DFT results

crystal & symmetry & case & functional & remark & result \\
\hline
gas-phase dissociation SiCl2(OSiMe3)⁻ → SiCl2 + OSiMe3⁻ & - & - & ωB97M-V//ωB97X-D3(BJ) & not checked against measurements & energy of dissociation at 0 K 3.49 eV \\
bare Cu(111) & - & ordered monolayer of C6H6O (R-OH → RO* + ½ H2, R = phenyl), 4.55 molecules per nm², 2 per cell & optB88-vdW on rev-vdW-DF2 geometries & not checked against measurements; noisy by about 0.05 eV & work function of the surface without the monolayer 5.08 eV \\
bare Ag(111) & - & ordered monolayer of the phosphonic acid C4H11O3P (R-PO(OH)2 → RPO3H* + ½ H2, R = butyl), 4.63 molecules per nm², 1 per cell & rev-vdW-DF2 & this kind of calculation missed its lab check & SAM thickness (uncoated surface's top atom to molecules' top atom, H atoms excluded) 7.2 Å \\
Mo & #229 & nitrogen interstitial at an edge dislocation with Burgers vector b = 1/2⟨111⟩, Burgers vector b = 1/2⟨111⟩, ξ = ⟨112⟩, glide on (110), linear defect density of 1 per 7.7 Å & r2SCAN on PBEsol geometries & this method missed its lab check in other metals & defect–dislocation interaction energy, with attraction counted as positive 1.65 eV \\
O⁻ + RhO$_{2}$⁺ ion-pair channel of gas-phase RhO$_{3}$ under electron impact & - & - & ωB97M-V//ωB97X-D3(BJ) & not checked against measurements; spin-contaminated & thermodynamic energy threshold E$_{thr}$ at 0 K 11.34 eV \\
bare Ru(0001) & - & reaction Ru(dmbd)(CO)3 → Ru(dmbd)(CO)2* + CO* (Ru(dmbd)(CO)3 = tricarbonyl(2,3-dimethylbutadiene)ruthenium) at a full inhibitor layer of (dimethylamino)trimethylsilane (bound by SiMe3(NMe2) → SiC5H14N* + ½ H2; 1.9 per nm²), 1.57 nm² cell, gas at 10 Pa & transition-state theory on rev-vdW-DF2//r2SCAN+rVV10 & not checked against measurements; from a constrained structure, not a true saddle; the inhibitors move aside, over an unknown barrier; the rate leaves out the wait in a deeper state, so may be far too fast; the top may be a constrained point on the way into the layer; with estimated vibrations & decadic logarithm of the rate coefficient in s⁻¹ for reaction out of the adsorbed state at 250 °C -2.1 \\
Al-terminated NiAl(100) with an adlayer of C atoms & - & supercell area of 1.0 nm² & rev-vdW-DF2 & not checked against measurements; the surface itself rearranges; at best metastable in rev-vdW-DF2 & adlayer formation energy per adsorbate at 10.0/nm², with gaseous CH$_{4}$ and H$_{2}$ as reference states 1.91 eV \\
InGaZnO4 & P2/m & Sn on In's site next to a vacancy of In, Ga and Zn ordered in rows, charge -1, spin 1/2, on the In site with 6 O at a mean 2.19 Å and the In site with 6 O at a mean 2.19 Å, about C1 symmetry, nucleus: In with 6 O at 2.13 to 2.22 Å, 5.06 Å from the atom with the most spin & DD-PBE0 on HSE06 geometries & - & NQCC of ¹¹⁵In 153 MHz; Voronoi spin population of the atom 0.000 electrons \\
(0001)-oriented β-Si$_{3}$N$_{4}$ with 6.0 NH$_{2}$ and 6.0 NH surface species per nm² & - & band of the rock of SiH3 bonded to N (mixed with the skeletal bend at Si bonded to four N; the higher in wavenumber of 2 such; one mode per cell) at the reacting site after the step N-H* + SiH3(NiPr2) → N-SiH3* + HNiPr2, 1.5 nm² surface cell & r2SCAN+rVV10 & the product may have lower forms & contribution of the assigned motion to the band 42 % \\
w-AlP with a 180° domain wall on (11$\bar{2}$0) & - & armchair inversion domain wall, biaxial strain of +3% normal to the polar axis & r2SCAN+rVV10 & not checked against measurements & domain wall energy density 199.3 mJ/m²; domain-wall motion barrier per unit wall area 217.2 mJ/m²; change in polarization across the domain wall 173.4 μC cm⁻² \\
gas-phase dissociative ionization e⁻ + dmbd → CH3C(CH2)C(CH2)2 + H⁺ + 2 e⁻ & - & parent molecule: 2,3-dimethyl-1,3-butadiene & ωB97M-V//ωB97X-D3(BJ) & - & thermodynamic energy threshold E$_{thr}$ at 0 K 17.28 eV \\
gaseous BF2(OH2)⁺ & - & singlet, cation of: aquadifluoroboron & ωB97X-D3(BJ) & - & zero-point energy E$_{ZP}$ 0.984 eV; lowest harmonic frequency 335 cm^-1; largest harmonic wavenumber 3738 cm^-1 \\
the gas-phase dissociation SiCl(NHMe)⁺ → SiCl + NHMe⁺ (rearranged) & - & - & ωB97M-V//ωB97X-D3(BJ) & not checked against measurements & energy of dissociation at 0 K 1.47 eV \\
Ge(100)-(2×1), with one SH and one H on each dimer, and every SH on the same side of the row & - & recoil ejection of SH from the surface, SH recoiling as a unit along the outward normal, bound to the surface by 1 S–Ge bond, its S initially 0.23 Å below the uppermost atom, 1.28 nm² supercell at 0 K & r2SCAN & this method missed its lab check on differences between elements' cohesive energies & energy cost of removing a neutral SH group with both fragment and surface held rigid 2.97 eV \\
the gas-phase dissociation GaMe2(OH) → GaMe(OH) + CH3 & - & - & B2GP-PLYP-D3(BJ)//ωB97X-D3(BJ) & not checked against measurements & bond dissociation energy D_0 3.13 eV \\
gaseous dichlorobis(cyclopentadienyl)hafnium (HfCp2Cl2) & - & C atom (bonded to H, 2 C and Hf; one of 10 alike), isolated molecular species & HSE06 ΔSCF on r2SCAN+rVV10 geometries & its lab check passed, but lacked some of these elements & C 1s XPS binding energy on the vacuum scale with single-line experimental calibration 290.62 eV; ΔBE(C 1s) vs. gas-phase CH$_{4}$ (reference C bonded to 4 H) -0.22 eV \\
a free-standing (001) film of 7 cation layers cut from tetragonal (P42/nmc) ZrO2 & - & indexed on a 3.6 × 3.6 × 5.2 Å cell, bare & one-shot HSE06 on r2SCAN+rVV10 orbitals and geometries & not checked against measurements & specific surface energy (mean of both faces) 1.27 J/m²; relative energy ΔE referenced to monoclinic P21/c bulk 388.8 meV per cation; bulk energy difference ΔE, parent phase minus monoclinic (P21/c) phase 96.6 meV per cation \\
intermediate in the aqueous cleavage of the Si-C bond of Si(OH)F2-CH2SiH3 (a cluster model of SiC or SiCO) by F⁻ & - & 3 further explicit waters, etchant at 1 mol/L, associative path; at this point: adduct & B3LYP-D4/C-PCM & - & Si–C_LG distance (LG: leaving group) 1.870 Å \\
m-HfO$_{2}$ & - & Cu$_{Hf}$, charge +1, spin 1, about C1 symmetry, nucleus: O with 1 Cu at 1.80 Å and 2 Hf at 2.08 to 2.20 Å, 2.62 Å from the atom with the most spin & DD-PBE0 on HSE06 geometries & a lower, rearranged state exists; the ground state is unsure & isotropic ¹⁷O HFCC -1.69 MHz; axial component of the ¹⁷O hyperfine tensor, (A∥ − A$_{iso}$)/2 -4.11 MHz; ¹⁷O NQCC -8.00 MHz; Voronoi spin population of the atom 0.040 electrons \\
intermediate in the aqueous cleavage of the Si-H bond of Si(SiH3)3-H (a cluster model of silicon) by water (helped by HF) & - & 3 further explicit waters, etchant at 1 mol/L, associative path; at this point: adduct & ωB97M-V/SMD//B3LYP-D4 & - & Si-H Wiberg bond order (bond to the leaving group) 0.53; intrinsic atomic orbital (IAO) charge on the Si center 0.31 e; intrinsic atomic orbital (IAO) charge of the departing hydrogen -0.30 e; WBI(Si–O, new bond) 0.40 \\
hydroxylated (0001) surface of α-Al$_{2}$O$_{3}$ at a bridging OH coverage of 15.3 nm⁻² & - & band of the O-H stretch of hydrogen-bonded OH bonded to two Al (the lower in wavenumber of 2 such; one mode per cell) at the reacting site after the step O-H* + Hf(OMe)4 → O-Hf(OMe)3* + MeOH, 1.4 nm² surface cell & rev-vdW-DF2 & the product may have lower forms & average length of the stretching bonds 0.998 Å \\
isolated neutral He–Hf atom pair & - & lowest-lying state found, central collision (b = 0), energy in the centre-of-mass frame & scalar-relativistic MP2 & not checked against measurements; lacks spin-orbit coupling, which matters here & minimum interatomic separation R$_{min}$ in a collision at 1 eV 1.733 Å; minimum interatomic separation R$_{min}$ in a collision at 3 eV 1.445 Å; minimum interatomic separation R$_{min}$ in a collision at 10 eV 1.173 Å; minimum interatomic separation R$_{min}$ in a collision at 30 eV 0.921 Å; minimum interatomic separation R$_{min}$ in a collision at 100 eV 0.659 Å \\
aqueous reaction Si(OH)$_{3}$-NHSiH$_{3}$ + F⁻ (Si–N cleavage, SiN_x cluster model) & - & no further explicit waters, etchant at 1 mol/L, associative path & ωB97M-V/SMD//B3LYP-D4 & this method missed its lab check; the change with temperature is unreliable; with so few waters the separated reactants lie too high, so the etchant seems too reactive; ωB97M-V's Si-N barriers are far below those from measured etch rates & largest free energy barrier at 80 °C measured from the reactants or any preceding minimum 79.6 kJ mol⁻¹; log10 of the Eyring rate constant per bond (s⁻¹) at 80 °C and 1 M etchant 1.1 \\
elementary step TiI4* → TiI3* + I* over the silicon-terminated (021) facet of C49-phase TiSi2 (axis convention a < c < b) & - & - & harmonic transition-state theory on optB88-vdW//rev-vdW-DF2 & the same calculation in rev-vdW-DF2 missed its lab check on barriers; the surface itself rearranges; the saddle has no imaginary mode on a rigid slab; it probably has a faster way to split & log10 k$_{fwd}$ (s⁻¹) at 200 °C 11.6; log10 k$_{fwd}$ (s⁻¹) at 300 °C 11.8; log10 k$_{fwd}$ (s⁻¹) at 400 °C 12.0 \\